Simulation summary

When the reaction IrO(Cp)* → Ir(Cp)* + O* on Ir(100) is calculated with optB88-vdW//rev-vdW-DF2 (remark: the same calculation in rev-vdW-DF2 missed its lab check; an adsorbate's ring lies on the surface, and has nearly left its metal), the activation energy from the adsorbed reactant is 0.58 eV.
We ran rev-vdW-DF2 on CH₃CH(CH₃)OH* → CH₃CH(CH₃)O* + H* on Ru(0001) precovered with 4.9 C₂H₅/nm² (lateral cell area: 1.02 nm²) (remark: this method missed its lab check on clean surfaces' barriers; the layer has a lower arrangement that the search missed; the search may have missed a lower arrangement of the layer) and found that its activation energy from the adsorbed reactant is 0.62 eV and its ΔEa,app (covered − clean), with gas-phase reference states is 0.25 eV.